Calculated properties

Task: estimate the DFT-LDA result for a Hg atom occupying a Cd lattice site in ordered Cd$_{0.4}$Zn$_{0.6}$O in R$\bar{3}$m (1 in 8).
Answer: theoretical E$_{gap}$ (HOMO-LUMO) 0.000 eV

Q: What does HSE06 hybrid DFT give for an O atom occupying a F lattice site (site 3 of 4) in F$_4$NaV in P2$_1$/c (1 in 32)?
A: The theoretical E$_{gap}$ (HOMO-LUMO) is 2.125 eV, the total spin magnetic moment of the cell is 15 μ_B and the largest local spin magnetic moment μ$_{spin}$ is 1.625 μ_B.

Task: estimate the PBE0 result for a Mg atom occupying a Mn lattice site in F$_5$MnRb$_2$ in P4/mmm (1 in 4).
Answer: theoretical E$_{gap}$ (HOMO-LUMO) 3.105 eV, total spin magnetic moment of the cell 3 μ_B and largest local spin magnetic moment μ$_{spin}$ 3.468 μ_B

Q: What does DSH give for neutral antisite Sb on the Sc sublattice in CrO$_8$SbSc$_2$ in Cmmm (24-atom cell)?
A: The theoretical E$_{gap}$ (HOMO-LUMO) is 2.632 eV, the total spin magnetic moment of the cell is 4 μ_B and the largest local spin magnetic moment μ$_{spin}$ is 2.312 μ_B.